Calculated properties

Calculations on Ba3SrH6N2Se12 [P-6] with PET-MAD-S 1.6+D3(BJ) (machine-learned potential) yield a highest Gamma-point phonon wavenumber of the calculated cell of 2379 cm-1.